Computed values

Crystal	Space group	Case	Functional	Remark	Result
Co2NbSi2	I4/mmm	+2.4% biaxial strain in the (100) plane, other dimensions held	HSE06	-	density of states within about 0.2 eV of the Fermi energy 0.352 states/eV per atom; energy relative to the unstrained structure 23.01 meV atom⁻¹; average in-plane stress (tensile positive) 11.65 GPa
ordered AgIn$_{0.5}$Ga$_{0.5}$Te$_{2}$	I-4, no. 82	at 8 GPa	PBEsol	without LO-TO splitting	top zone-centre optical mode 238 cm-1
GaAlS$_{2}$Se	Cm, no. 8	+1% biaxial strain in the (100) plane	r²SCAN+D3(BJ)-ATM	-	direction-averaged optical dielectric constant 5.231; polarization-averaged long-wavelength refractive index 2.287
HfSiGe2O8	C2/m	-	PBEsol	-	calculated band gap 2.3 eV